DFT results

- gas-phase reaction AlClF2 → AlF2 + Cl: a collision-limit estimate on ωB97M-V//PBE0-D3(BJ) with Lindemann falloff (remark: not checked against measurements) lg(k_upper / s⁻¹) at 300 °C, 100 Pa of N2 -31.0
- the gas-phase reaction CH2CHCHCHCCH → CH2CCHCHCCH + H: a collision-limit estimate on PBE0-D3(BJ) with Lindemann falloff (remark: not checked against measurements) lg(k_upper / s⁻¹) at 300 °C, 100 Pa of N2 -17.5
- gas-phase reaction Hf(CH3O)(MeCp)2(CH3) → Hf(CH3O)(MeCp)(CH3) + MeCp: a collision-limit estimate on ωB97M-V//PBE0-D3(BJ) with Lindemann falloff (remark: not checked against measurements) lg(k_upper / s⁻¹) at 300 °C, 100 Pa of N2 -14.1
- gas-phase reaction Mo(C6H6)(CO)3 → Mo(CO)3 + C6H6: a collision-limit estimate on ωB97M-V//PBE0-D3(BJ) with Lindemann falloff (remark: not checked against measurements) lg(k_upper / s⁻¹) at 300 °C, 100 Pa of N2 -5.0
- gas-phase reaction Al(hfac)(CH3)2 → Al(CH3)2 + hfac, hfac: hexafluoroacetylacetonate: a collision-limit estimate on CCSD(T)//PBE0-D3(BJ) with Lindemann falloff (remark: not checked against measurements) lg(k_upper / s⁻¹) at 300 °C, 100 Pa of N2 -31.9
- gas-phase reaction Al(CH3)2I → Al(CH3)2 + I: a collision-limit estimate on PBE0-D3(BJ) with Lindemann falloff (remark: not checked against measurements) lg(k_upper / s⁻¹) at 300 °C, 100 Pa of N2 -16.0
- gas-phase reaction Al(EtCp)(CH3)2 → AlH(CH3)2 + cyclo[C(CHCH3)CHCHCHCH]: transition-state theory on PBE0-D3(BJ) with Lindemann falloff (remark: the same calculation in ωB97M-V missed its lab check on main-group rates; the saddle lies below the separated products; a bond opens before this saddle, over an unknown barrier) lg(k_upper / s⁻¹) at 300 °C, 100 Pa of N2 -2.1
- the gas-phase reaction Co(acac)2 → Co(acac)(CH3) + CH3C(O)CHCO, acac: acetylacetonate: transition-state theory on ωB97M-V//PBE0-D3(BJ) with Lindemann falloff (remark: this method missed its lab check on main-group rates; the saddle lies below the separated products; a bond opens before this saddle, over an unknown barrier) lg(k_upper / s⁻¹) at 300 °C, 100 Pa of N2 -8.4
- the gas-phase reaction CF3CHCHC(CF3)O → CF3CHCHCO + CF3: a collision-limit estimate on ωB97M-V//PBE0-D3(BJ) with Lindemann falloff (remark: not checked against measurements) lg(k_upper / s⁻¹) at 300 °C, 100 Pa of N2 -9.6
- gas-phase reaction Al(N(CH3)2)2(acac) → Al(N(CH3)2)2 + acac, acac: acetylacetonate: a collision-limit estimate on ωB97M-V//PBE0-D3(BJ) with Lindemann falloff (remark: not checked against measurements) lg(k_upper / s⁻¹) at 300 °C, 100 Pa of N2 -30.8
- the gas-phase reaction AlH2Cp → AlH + CpH: transition-state theory on ωB97M(2)//PBE0-D3(BJ) with Lindemann falloff (remark: the same calculation in ωB97M-V missed its lab check on main-group rates; a bond opens before this saddle, over an unknown barrier) lg(k_upper / s⁻¹) at 300 °C, 100 Pa of N2 -7.0
- gas-phase reaction Al(Me-amd)(C2H5)2 → Al(Me-amd)(C2H5)(CH2) + CH3, Me-amd: N,N'-dimethylacetamidinate: a collision-limit estimate on ωB97M(2)//PBE0-D3(BJ) with Lindemann falloff (remark: not checked against measurements) lg(k_upper / s⁻¹) at 300 °C, 100 Pa of N2 -12.8
- the gas-phase reaction RuF5 → RuF4 + F: a collision-limit estimate on PBE0-D3(BJ) with Lindemann falloff (remark: not checked against measurements) lg(k_upper / s⁻¹) at 300 °C, 100 Pa of N2 -6.1
- gas-phase reaction Rh(cod)Cp → Rh(cod) + Cp, cod: 1,5-cyclooctadiene: a collision-limit estimate on ωB97M-V//PBE0-D3(BJ) with Lindemann falloff (remark: not checked against measurements; unsure, as CCSD(T) disagrees) lg(k_upper / s⁻¹) at 300 °C, 100 Pa of N2 -14.8
- the gas-phase reaction AlHCl2 → AlHCl + Cl: a collision-limit estimate on CCSD(T)//PBE0-D3(BJ) with Lindemann falloff (remark: not checked against measurements) lg(k_upper / s⁻¹) at 300 °C, 100 Pa of N2 -31.2
- the gas-phase reaction Al(iPr-amd)Cl2 → Al(CH3)Cl2 + CH3CH(CH3)NC(CH3)NCHCH3, iPr-amd: N,N'-diisopropylacetamidinate: transition-state theory on CCSD(T)//PBE0-D3(BJ) with Lindemann falloff (remark: the same calculation in ωB97M-V missed its lab check on main-group rates; the saddle lies below the separated products; a bond opens before this saddle, over an unknown barrier) lg(k_upper / s⁻¹) at 300 °C, 100 Pa of N2 -11.4